Computed values

Within transition-state theory on optB88-vdW//r2SCAN+rVV10, the reaction N-H* + MoCl5 → N-MoCl4* + HCl at a full inhibitor layer of benzenethiol (bound by PhSH + NH2* → C6H5S* + NH3; 3.4 per nm²) on amorphous Si3N4 surface with 4.3 NH2 nm⁻² and 4.3 NH nm⁻² (supercell area 1.16 nm², p_gas = 10 Pa) (remark: not checked against measurements; its edge-sharing tetrahedra may be unusually reactive; one patch of a glass that a learned potential made; the slab has a lower form; with estimated vibrations) is found to have a log10 of the net rate per site in s⁻¹, ignoring competing reactions (250 °C) of -20.3, a log10 of the net rate per site in s⁻¹, ignoring competing reactions (400 °C) of -16.3 and a log10 of the net rate per site in s⁻¹, ignoring competing reactions (550 °C) of -13.7.

Within transition-state theory on rev-vdW-DF2//r2SCAN+rVV10, the reaction Ru(tmm)(CO)3 → Ru(tmm)(CO)2* + CO* (Ru(tmm)(CO)3 = tricarbonyl(trimethylenemethane)ruthenium) at a full inhibitor layer of butanal (bound by butanal → C4H7O* + ½ H2; 3.8 per nm²) on bare Ru(0001) (1.57 nm² cell, gas at 10 Pa) (remark: not checked against measurements; from a constrained structure, not a true saddle; the inhibitors move aside, over an unknown barrier; the top may be a constrained point on the way into the layer; with estimated vibrations) is found to have a log10 of the net rate per site in s⁻¹, ignoring competing reactions (150 °C) of -20.0, a log10 of the net rate per site in s⁻¹, ignoring competing reactions (250 °C) of -16.4 and a log10 of the net rate per site in s⁻¹, ignoring competing reactions (350 °C) of -14.0.

Within transition-state theory on rev-vdW-DF2//r2SCAN+rVV10, the reaction [C4H12NSi]* + Ru(chd)(CO)3 → [C4H12NSi]Ru(chd)(CO)2* + CO (Ru(chd)(CO)3 = tricarbonyl(1,3-cyclohexadiene)ruthenium) at a full inhibitor layer of bis(dimethylamino)dimethylsilane (bound by SiMe2(NMe2)2 + H* → SiC4H12N* + C2H7N; 2.1 per nm²) on a-SiO2 slab with 4.1 surface OH per nm² (supercell area 1.45 nm², p_gas = 10 Pa) (remark: not checked against measurements; an unconfirmed saddle; one patch of a glass that a learned potential made; the separated products may be too high; the slab has a lower form; with estimated vibrations) is found to have a log10 of the net rate per site in s⁻¹, ignoring competing reactions (150 °C) of -16.1, a log10 of the net rate per site in s⁻¹, ignoring competing reactions (250 °C) of -13.1 and a log10 of the net rate per site in s⁻¹, ignoring competing reactions (350 °C) of -11.0.

Within transition-state theory on r2SCAN+rVV10, the reaction O-[C3H9Si]* + Hf(NMe2)4 → O-Hf(NMe2)3* + [C3H9Si]NMe2 (Hf(NMe2)4 = tetrakis(dimethylamido)hafnium) at a full inhibitor layer of methoxytrimethylsilane (bound by SiMe3(OMe) + H* → SiC3H9* + CH4O; 2.5 per nm²) on a-HfO2 slab with 6.7 surface OH per nm² (supercell area 1.19 nm², p_gas = 10 Pa) (remark: not checked against measurements; an unconfirmed saddle; one patch of a glass that a learned potential made; other bonds change too; with estimated vibrations) is found to have a log10 of the net rate per site in s⁻¹, ignoring competing reactions (150 °C) of -20.1, a log10 of the net rate per site in s⁻¹, ignoring competing reactions (250 °C) of -17.8 and a log10 of the net rate per site in s⁻¹, ignoring competing reactions (350 °C) of -16.2.

Within transition-state theory on r2SCAN+rVV10, the reaction [C6H4N3]* + Mo(CO)6 → [C6H4N3]Mo(CO)5* + CO at a full inhibitor layer of benzotriazole (bound by benzotriazole + OH* → C6H4N3* + H2O; 3.6 per nm²) on a-Al2O3 slab with 7.2 surface OH per nm² (supercell area 1.11 nm², p_gas = 10 Pa) (remark: not checked against measurements; one patch of a glass that a learned potential made; the slab has a lower form; with estimated vibrations) is found to have a log10 of the net rate per site in s⁻¹, ignoring competing reactions (150 °C) of -15.3, a log10 of the net rate per site in s⁻¹, ignoring competing reactions (250 °C) of -12.4 and a log10 of the net rate per site in s⁻¹, ignoring competing reactions (350 °C) of -10.4.

The reaction HfI4 → HfI3* + I* at a full inhibitor layer of bis(dimethylamino)dimethylsilane (bound by SiMe2(NMe2)2 → SiC4H12N* + C2H6N*; 1.3 per nm²), less one molecule per cell, on bare W(110) surface (supercell area 1.48 nm², p_gas = 10 Pa) was studied in transition-state theory on r2SCAN+rVV10 (remark: not checked against measurements; the product can fall back, so it assumes a further step that takes 1 s; with estimated vibrations), where its log10 of the net rate per site in s⁻¹, ignoring competing reactions (150 °C) equals 3.5, its log10 of the net rate per site in s⁻¹, ignoring competing reactions (250 °C) equals 3.1 and its log10 of the net rate per site in s⁻¹, ignoring competing reactions (350 °C) equals 2.8.

The reaction Ta(NMe2)5 → Ta(NMe2)4* + NMe2* (Ta(NMe2)5 = pentakis(dimethylamido)tantalum) on bare Mo(110) surface (supercell area 1.12 nm², p_gas = 10 Pa) was studied in transition-state theory on rev-vdW-DF2//r2SCAN+rVV10 (remark: this method missed its lab check on sticking probabilities; the adsorbed molecule has a nearly broken bond; the saddle covers only part of the step; with estimated vibrations), where its log10 of the net rate per site in s⁻¹, ignoring competing reactions (150 °C) equals 0.0, its log10 of the net rate per site in s⁻¹, ignoring competing reactions (250 °C) equals 2.5, its log10 of the net rate per site in s⁻¹, ignoring competing reactions (350 °C) equals 3.5 and its log10 of the net rate per site in s⁻¹, ignoring competing reactions (450 °C) equals 2.4.

The reaction Ru(EtCp)(dmpd) → Ru(EtCp)* + dmpd* (Ru(EtCp)(dmpd) = (2,4-dimethylpentadienyl)(ethylcyclopentadienyl)ruthenium) at a full inhibitor layer of acetic acid (bound by AcOH → C2H3O2* + ½ H2; 5.6 per nm²), less one molecule per cell, on pristine TiN(100) (supercell area 1.78 nm², p_gas = 10 Pa) was studied in transition-state theory on r2SCAN+rVV10 (remark: not checked against measurements; a product has no bond to the surface, and might desorb; from a constrained structure, not a true saddle; with estimated vibrations), where its log10 of the net rate per site in s⁻¹, ignoring competing reactions (150 °C) equals -26.7, its log10 of the net rate per site in s⁻¹, ignoring competing reactions (250 °C) equals -21.8 and its log10 of the net rate per site in s⁻¹, ignoring competing reactions (350 °C) equals -18.6.

The reaction MoO2Cl2 → MoO2Cl* + Cl* at a full inhibitor layer of aniline (bound by aniline + OH* → C6H6N* + H2O; 4.3 per nm²) on a-InGaZnO4 slab with 6.9 surface OH per nm² (supercell area 1.16 nm², p_gas = 10 Pa) was studied in transition-state theory on optB88-vdW//r2SCAN+rVV10 (remark: not checked against measurements; an unconfirmed saddle; one patch of a glass that a learned potential made; the product can fall back, so it assumes a further step that takes 1 s; the slab has a lower form; with estimated vibrations), where its log10 of the net rate per site in s⁻¹, ignoring competing reactions (250 °C) equals -7.5, its log10 of the net rate per site in s⁻¹, ignoring competing reactions (400 °C) equals -8.8 and its log10 of the net rate per site in s⁻¹, ignoring competing reactions (550 °C) equals -9.5.

Within transition-state theory on r2SCAN+rVV10, the reaction SiMe2(NMe2)2 → C6H17N2Si* + H* (by C-H scission; SiMe2(NMe2)2 = bis(dimethylamino)dimethylsilane) on bare Cu(111) surface (supercell area 0.88 nm², p_gas = 10 Pa) (remark: this method missed its lab check on sticking probabilities; assumes that the H is carried off) is found to have a log10 of the net rate per site in s⁻¹, ignoring competing reactions (150 °C) of 0.8, a log10 of the net rate per site in s⁻¹, ignoring competing reactions (250 °C) of 0.5, a log10 of the net rate per site in s⁻¹, ignoring competing reactions (350 °C) of 0.3 and a log10 of the net rate per site in s⁻¹, ignoring competing reactions (450 °C) of 0.2.